Simulation summary

Al(CH3CH(CH2)CH3)3 adsorbed on Al/Ni-terminated NiAl(110) precovered with 1.2 iPr-dad per nm², 1.64 nm² cell, iPr-dad: 1,4-diisopropyl-1,4-diazabutadiene
functional: rev-vdW-DF2
longest intra-adsorbate Al-C bond length: 2.00 Å
r_max(C–C), adsorbate-internal bonds: 1.54 Å